compound	case	theory	remark	electric quadrupole coupling constant C_Q of the O-17 nucleus [MHz]
amorphous InGaZnO4 (cooled at 3 K/ps)	O atom (bonded to 1 In and 2 Ga at 1.79 to 2.25 Å), defect-free, quenched sample 3	r²SCAN with semicore states	such values missed their lab check; a learned potential made the glass	4.97